DFT results

[PBEsol+D3] Sb3As5Se12 (Pm, #6) (remark: doubtful: it includes the strain energy of another functional's geometry): ΔEf = -0.12 eV/atom
[PBEsol] Ba5CaAs6 (Amm2): ΔEf = -1.07 eV/atom
[r2SCAN] ordered Cd0.5Zn0.5GeAs2 (I-4, #82): ΔEf = -0.18 eV/atom
[PBEsol] Zr2N2O (C2/m, #12): ΔEf = -2.16 eV/atom